DFT results

We ran r2SCAN+rVV10 on Ti-substituted Pbca HfO2 (antipolar orthorhombic), Ti/(all cations) = 6.25% (in-plane cell vectors of the polar phase's (111) plane scaled by 0% biaxial strain, own orientation of lowest energy, one special quasi-random Hf30Ti2O64 cell) and found that its mean Bader charge of Ti is 2.36 e, its mean Bader charge of Hf is 2.73 e and its mean Bader charge of O is -1.35 e.

When a freestanding 1.78-nm-thick (110)-oriented thin film of molybdenum [Im-3m] (8-atomic-layer slab, ordered N adsorption on the top side at a coverage of 7.1 × 10¹⁴ atoms/cm²) is calculated with RPBE on rescaled r2SCAN geometries, the density of states at the Fermi level (per atom of the conductor) is 0.674 states/(eV atom).

We ran PBEsol ΔSCF on r2SCAN+rVV10 geometries on a C atom (in C4F5; bonded to 2 C, and to Ti of the surface) of reacted hexafluorobutadiene (split into C4F5 (on Ti) and F (on Ti)) on bare TiN(100) (coverage 0.86 per nm²) (remark: not checked against measurements; other products may be lower) and found that its core-level C 1s binding-energy shift (relative to C bonded to 2 C and F in gaseous C4F6, after adding the adsorbate-free surface's work function) is -6.99 eV.

When Ca-substituted polar orthorhombic HfO2 with Ca on 3.12% of cation sites and 1.56% of the O sites vacant to compensate it ((111) thin film, in-plane biaxial strain -2%, one Hf31CaO63 quasirandom supercell, homogeneous ferroelectric switching with the path passing through the tetragonal polymorph) is calculated with LDA (remark: not checked against measurements; the tetragonal structure is no minimum here, so the path may pass by others), the switching barrier is 56.7 meV per formula unit, the energy of the reversed state relative to the start, with the dopants left in place is 22.6 meV per formula unit and the spontaneous polarization (half the charge switched along c) is 55.3 μC/cm².